DFT results

| Formula | Symmetry | Theory | r2SCAN-calculated ε_inf |
|---|---|---|---|
| Nb3Bi7Ba10O30 | P-1, No. 2 | r2SCAN | 6.51 |
| Ta3AgO8 | P21/c, No. 14 | r2SCAN | 5.15 |
| BiSb3S6 | Pmn21 | r2SCAN | 11.46 |
| Ag2InGaSe4 | I-4 | r2SCAN | 8.02 |
| YNdBr3 | C2/m, No. 12 | r2SCAN | 7.41 |
| Y2ZrO5 | Cmcm | r2SCAN | 3.64 |
| AgCd2AlS4 | I-42m | r2SCAN | 5.34 |
| In2BaSb4 | Pnma, No. 62 | r2SCAN | 20.21 |